Calculated properties

OH-terminated SiO$_2$(101) (α-cristobalite, single silanols, 4.9 OH nm⁻²), etch step (*O)3Si(NH2) + H2O(g) → (*O)2Si(NH2)(OH) + *OH (H2O breaking the Si-O back bond), 1.63 nm² slab model
functional: r2SCAN+rVV10
length of the new silicon–oxygen bond in the reaction product: 1.61 angstrom
length of the new oxygen–hydrogen bond in the reaction product: 0.97 angstrom